1. the Σ33 (714)[11-2] symmetric tilt grain boundary in fcc Ir: PBEsol (remark: the same calculation in r2SCAN missed its lab check) grain boundary energy 2.063 J/m²
2. asymmetric 27.8° grain boundary (2 -8 7)/(-10 4 1) (Σ13) in fcc Rh: PBEsol (remark: not checked against measurements) grain boundary energy 1.54 J/m²
3. (11-24)/(11-24) symmetric tilt interface with common [1-100] axis between two grains of hcp Zr: RPBE (remark: the same calculation in r2SCAN missed its lab check; a lower structure may exist; may depend on the cell's size; the boundary is a wide layer) grain boundary energy 0.514 J/m²
4. Σ11 (332) [1-10] symmetric tilt boundary of face-centered cubic aluminum: PBEsol (remark: the same calculation in r2SCAN missed its lab check) grain boundary energy 0.469 J/m²
5. Σ59 (7-13)[11-2] symmetric tilt grain boundary in bcc W: PBEsol (remark: the same calculation in r2SCAN missed its lab check) grain boundary energy 2.909 J/m²
6. Σ3 [1-10] (552)/(112) asymmetric tilt boundary in CsCl-type NiAl: PBEsol (remark: not checked against measurements; a lower structure may exist) grain boundary energy 0.752 J/m²
7. Σ31 (651)[-111] symmetric tilt grain boundary in fcc Cu: PBEsol (remark: the same calculation in r2SCAN missed its lab check) grain boundary energy 0.825 J/m²
8. asymmetric 53° grain boundary (12 -10 -2 3)/(-4 -6 10 13) in hcp Ru: RPBE (remark: not checked against measurements) grain boundary energy 1.87 J/m²
9. the asymmetric 50.1° grain boundary (2 -3 0)/(-2 8 -7) (Σ39) in bcc Mo: PBEsol (remark: not checked against measurements) grain boundary energy 2.12 J/m²
10. the (1 0 11)[010] symmetric tilt grain boundary in C11b WSi2: RPBE (remark: not checked against measurements) grain boundary energy 2.067 J/m²
11. Σ3 (110)_1/(114)_2 ATGB (rotation axis [1-10]) in diamond-cubic Si: r2SCAN (remark: not checked against measurements; may depend on the cell's size) grain boundary energy 0.455 J/m², excess volume per area 0.05 Å
12. (10-13)[1-210] symmetric tilt grain boundary in AlB2-type TiB2: PBEsol (remark: not checked against measurements) grain boundary energy 2.734 J/m²